DFT results

| Formula | Space group | Theory | Remark | Result | expt. |
|---|---|---|---|---|---|
| Ag2MgSiTe4 | I-42m | the RPA on formation and cohesion (on r2SCAN's orbitals) | - | random-phase-approximation (RPA) formation energy -0.34 eV/atom; cohesive energy in the random-phase approximation 2.86 eV/atom | - |
| rhombohedral CaLaC | R3m, No. 160 | the RPA on formation and cohesion (on r2SCAN's orbitals) | - | random-phase-approximation (RPA) formation energy -0.01 eV/atom | - |
| Ru3PdGa4 | P4/mmm | the RPA on formation and cohesion (on r2SCAN's orbitals) | - | random-phase-approximation (RPA) formation energy -0.43 eV/atom; cohesive energy in the random-phase approximation 4.71 eV/atom | - |
| CaBe2Ge2-type LaNi2As2 | - | the RPA on formation and cohesion (on r2SCAN's orbitals) | from grey As | random-phase-approximation (RPA) formation energy -0.875 eV/atom | - |
| hexagonal Ir6Sn5B2 | P-62m, No. 189 | the RPA on formation and cohesion (on r2SCAN's orbitals) | from white Sn | random-phase-approximation (RPA) formation energy -0.345 eV/atom | - |
| orthorhombic Zr3S4 | Cmmm, No. 65 | the RPA on formation and cohesion (on r2SCAN's orbitals) | from hcp Zr | random-phase-approximation (RPA) formation energy -1.76 eV/atom | - |
| hexagonal Ca5La | P-6m2, No. 187 | the RPA on formation and cohesion (on r2SCAN's orbitals) | - | random-phase-approximation (RPA) formation energy 0.04 eV/atom | - |
| rhombohedral RbTlO2 | R-3m, No. 166 | the RPA on formation and cohesion (on r2SCAN's orbitals) | - | random-phase-approximation (RPA) formation energy -1.17 eV/atom | - |
| monoclinic SbAsSe3 | P2_1/c, No. 14 | the RPA on formation and cohesion (on r2SCAN's orbitals) | - | random-phase-approximation (RPA) formation energy -0.20 eV/atom; cohesive energy in the random-phase approximation 2.73 eV/atom | - |
| NbV2P | Cmcm | the RPA on formation and cohesion (on r2SCAN's orbitals) | - | random-phase-approximation (RPA) formation energy -0.74 eV/atom | - |
| cubic V6NiGa | Pm-3, No. 200 | the RPA on formation and cohesion (on r2SCAN's orbitals) | - | random-phase-approximation (RPA) formation energy -0.16 eV/atom | - |
| tetragonal CaLaPt | P4/mmm, No. 123 | the RPA on formation and cohesion (on r2SCAN's orbitals) | - | random-phase-approximation (RPA) formation energy -0.701 eV/atom | - |
| L12 TaCo3 | Pm-3m | the RPA on formation and cohesion (on r2SCAN's orbitals) | - | random-phase-approximation (RPA) formation energy -0.16 eV/atom; cohesive energy in the random-phase approximation 5.35 eV/atom | - |
| Sr3ZnAs2O9 | P-3m1 | the RPA on formation and cohesion (on r2SCAN's orbitals) | from grey As | random-phase-approximation (RPA) formation energy -2.297 eV/atom | - |
| Sr2La2O5 | Cmcm | the RPA on formation and cohesion (on r2SCAN's orbitals) | - | random-phase-approximation (RPA) formation energy -3.28 eV/atom | - |
| CaPt2B | P6222 | the RPA on formation and cohesion (on r2SCAN's orbitals) | - | random-phase-approximation (RPA) formation energy -0.77 eV/atom; cohesive energy in the random-phase approximation 5.34 eV/atom | - |
| Sr3AsP2 | P-62m | the RPA on formation and cohesion (on r2SCAN's orbitals) | from grey As | random-phase-approximation (RPA) formation energy -1.21 eV/atom | - |
| monoclinic Hf3ZrN | Pm, No. 6 | the RPA on formation and cohesion (on r2SCAN's orbitals) | from hcp Zr | random-phase-approximation (RPA) formation energy -0.764 eV/atom | - |
| MgTi2B6 | P6/mmm | the RPA on formation and cohesion (on r2SCAN's orbitals) | from hcp Ti | random-phase-approximation (RPA) formation energy -0.749 eV/atom | - |
| tetragonal CaNi2As2 | I4/mmm, No. 139 | the RPA on formation and cohesion (on r2SCAN's orbitals) | from grey As | random-phase-approximation (RPA) formation energy -0.651 eV/atom | - |
| Sn3Se4 | Pbam | the RPA on formation and cohesion (on r2SCAN's orbitals) | from white Sn | random-phase-approximation (RPA) formation energy -0.443 eV/atom | - |
| CoAsS | Pmn21 | the RPA on formation and cohesion (on r2SCAN's orbitals) | from ferromagnetic hcp Co and grey As | random-phase-approximation (RPA) formation energy -0.50 eV/atom | - |
| orthorhombic FeCo2B | Pnma, No. 62 | the RPA on formation and cohesion (on r2SCAN's orbitals) | from ferromagnetic hcp Co | random-phase-approximation (RPA) formation energy -0.177 eV/atom | - |
| monoclinic Hf3ZrO | Cm, No. 8 | the RPA on formation and cohesion (on r2SCAN's orbitals) | from hcp Zr | random-phase-approximation (RPA) formation energy -1.11 eV/atom | - |
| ilmenite-type MnSnO3 | - | the RPA on formation and cohesion (on r2SCAN's orbitals) | from α-Mn, white Sn and O2 molecules | random-phase-approximation (RPA) formation energy -1.981 eV/atom | - |
| MgTe | F-43m | the RPA on formation and cohesion (on r2SCAN's orbitals) | - | random-phase-approximation (RPA) formation energy -1.10 eV/atom; cohesive energy in the random-phase approximation 2.90 eV/atom | MgTe (phase not stated): formation enthalpy -50 kcal/mol, or -1.08 eV/atom (298 K), cohesive energy 2.86 eV per atom (heats of formation) |
| Cu2BeSnS4 | I-4 | the RPA on formation and cohesion (on r2SCAN's orbitals) | from white Sn | random-phase-approximation (RPA) formation energy -0.68 eV/atom | - |
| TiO | P-62m | the RPA on formation and cohesion (on r2SCAN's orbitals) | from hcp Ti | random-phase-approximation (RPA) formation energy -2.71 eV/atom | TiO (phase not stated): formation enthalpy -542.9 kJ/mol, or -2.813 eV/atom (298 K) |
| orthorhombic Ti6Fe5Rh | Cmmm, No. 65 | the RPA on formation and cohesion (on r2SCAN's orbitals) | from hcp Ti | random-phase-approximation (RPA) formation energy -0.315 eV/atom | - |
| zinc-blende BeSe | - | the RPA on formation and cohesion (on r2SCAN's orbitals) | - | random-phase-approximation (RPA) formation energy -1.04 eV/atom; cohesive energy in the random-phase approximation 3.82 eV/atom | cohesive energy 725 kJ/mol (heats of formation) |
| orthorhombic Cu4GaSn | Cmcm, No. 63 | the RPA on formation and cohesion (on r2SCAN's orbitals) | from white Sn | random-phase-approximation (RPA) formation energy -0.099 eV/atom | - |
| monoclinic Ca3AlN3 | P2_1/c, No. 14 | the RPA on formation and cohesion (on r2SCAN's orbitals) | - | random-phase-approximation (RPA) formation energy -1.11 eV/atom; cohesive energy in the random-phase approximation 4.28 eV/atom | - |